First-principles data

OsCeSi$_{2}$ [Immm] by DFT (PBE) => calculated density 8.67 g/cm3, ΔE vs. competing phases 85 meV per atom, cohesive energy E$_{c}$ 6.11 eV per atom, D(E$_{F}$) 1.04 per eV per atom
Mn$_{2}$La$_{2}$O$_{2}$S$_{3}$ [I$\bar{4}$m2] by DFT (r2SCAN) => calculated density 4.73 g/cm3, ΔE vs. competing phases 20 meV per atom, cohesive energy E$_{c}$ 5.61 eV per atom
Eu4Be3Si3F2 [R3m] by DFT (r2SCAN) => calculated density 5.58 g/cm3, ΔE vs. competing phases 36 meV per atom, cohesive energy E$_{c}$ 4.34 eV per atom, D(E$_{F}$) 0.62 per eV per atom
Ta$_{2}$LuB$_{6}$ [P6/mmm] by DFT (r2SCAN) => calculated density 11.53 g/cm3, cohesive energy E$_{c}$ 7.18 eV per atom, D(E$_{F}$) 0.19 per eV per atom
SnCdSr$_{2}$S$_{4}$ [Pm] by DFT (r2SCAN) => calculated density 4.24 g/cm3, ΔE vs. competing phases 75 meV per atom, cohesive energy E$_{c}$ 3.94 eV per atom
PoSeS [Cm] by r2SCAN+D4 => calculated density 6.21 g/cm3, ΔE vs. competing phases 79 meV per atom
YMn4Ni8 [P6/mmm] by DFT (r2SCAN) => calculated density 7.73 g/cm3, ΔE vs. competing phases 63 meV per atom, cohesive energy E$_{c}$ 4.41 eV per atom, D(E$_{F}$) 0.68 per eV per atom
lithium iron nitride (Li$_{3}$FeN$_{2}$) [Ibam] by DFT (r2SCAN) => calculated density 3.16 g/cm3, ΔE vs. competing phases -85 meV per atom, cohesive energy E$_{c}$ 3.73 eV per atom